Computed values

Formula; Symmetry; System; Functional; Remark; Surface energy [J m⁻²]
MgNb2Ir3; P4/mmm; (101) facet, 11.3-Å-thick slab; PBEsol; -; 2.64
Sr3GeO; Pnma; (100) surface, 3.5 Å film; PBEsol; -; 0.71
La3Ni3Ge2; Cmcm; (001) surface, 7.9 Å film; MACE-MPA-0 (machine-learned potential); -; 0.92
Fe2Si; P4/mmm; (110) surface, 7.8 Å film; PBEsol; -; 2.32
Ni5Al; P-62m; (10-10) surface, 11.2 Å film; LDA; doubtful: it includes the strain energy of another functional's geometry; 3.37
Rb2HOBr; P21/m; (010) facet, 11.0-Å-thick slab; PET-OMAD-S (machine-learned potential); -; 0.22
ordered Ga0.5Al0.5Sb; Pmn21; (100) facet, 4.3-Å-thick slab; PBEsol; -; 0.48
Ir2Zn2B; P4/mbm; (100) facet, 8.5-Å-thick slab; HSE06; doubtful: it includes the strain energy of another functional's geometry; 2.42